Computed values

According to HSE, Hf4SiC2 (Cmcm) has an energy of formation of -0.90 eV/atom.
According to PET-OMAD-S (machine-learned potential), InGa2P3 (C2/m) has an energy of formation of -0.21 eV/atom.